* RhBa2O5 [Pnma]: r2SCAN m_h* (∥ b) 6.0 m₀, effective mass of holes in the a direction 12 m₀, effective mass of holes in the c direction 13 m₀
* ZnAgPO4 [P2_1/c]: r2SCAN m_h* (5° from c*) 3.7 m₀, m_h* (∥ b) 4.3 m₀, hole effective mass at 5° from the a axis 8.5 m₀
* BaSr(CN2)Cl2 [Cm]: r2SCAN hole effective mass at 2° from the a axis 2.5 m₀, m_h* (∥ b) 11 m₀
* ErTb3Tl4S8 [R-3m]: r2SCAN+rVV10 in-plane (ab) hole effective mass 0.59 m₀, effective mass of holes in the c direction 0.20 m₀
* MgMn2P2O8F2 [P-1]: r2SCAN+U hole effective mass at 8° from [111] 4.1 m₀, hole effective mass at 16° from [1−11] 13 m₀
* IrS2 [Pnma]: r2SCAN m_h* (∥ b) 0.79 m₀, effective mass of holes in the a direction 1.4 m₀, effective mass of holes in the c direction 3.4 m₀
* Tl5I4Br [Immm]: r2SCAN+rVV10 m_h* (∥ b) 0.37 m₀, effective mass of holes in the a direction 0.43 m₀, effective mass of holes in the c direction 0.47 m₀
* Ag2LiCsBr4 [I222]: r2SCAN+rVV10 m_h* (∥ b) 0.65 m₀, effective mass of holes in the a direction 0.78 m₀, effective mass of holes in the c direction 1.0 m₀
* SeF [P1]: r2SCAN+rVV10 hole effective mass at 3° from the a axis 0.44 m₀, effective hole mass at 12 degrees from the direction perpendicular to the a–c plane 2.7 m₀, m_h* (4° from c*) 32 m₀
* BeMgSe2 [I-42d]: r2SCAN in-plane (ab) hole effective mass 0.92 m₀, effective mass of holes in the c direction 0.82 m₀
* CsFe(SeO3)(SeO4) [R32]: r2SCAN+U in-plane (ab) hole effective mass 28 m₀
* InGeO3 [C2/c]: r2SCAN m_h at 5° to the (100) plane normal 2.0 m₀, m_h at 5° to [001] 3.4 m₀, m_h* (∥ b) 4.2 m₀